Simulation summary

compound & symmetry & system & method & remark & initial-state O 1s binding-energy shift from the perfect crystal (one atom 3.4 Å from the defect's centre) [eV] & initial-state O 1s binding-energy shift from the perfect crystal (one atom 3.5 Å from the defect's centre) [eV] & initial-state O 1s binding-energy shift from the perfect crystal (one atom 3.6 Å from the defect's centre, the 3rd highest in value of 3 sorts there) [eV] & initial-state O 1s binding-energy shift from the perfect crystal (one atom 3.6 Å from the defect's centre, the 2nd highest in value of 3 sorts there) [eV] & initial-state O 1s binding-energy shift from the perfect crystal (one atom 3.6 Å from the defect's centre, the highest in value of 3 sorts there) [eV] \\
\hline
β-Ga2O3 & C2/m & Ca on Ga's site next to Hf on Ga's site, charge 0, on the Ga site with 6 O at 1.94 to 2.07 Å & DFT (r2SCAN) & such values missed their lab check & 0.27 & 0.09 & -0.82 & -0.53 & 0.24 \\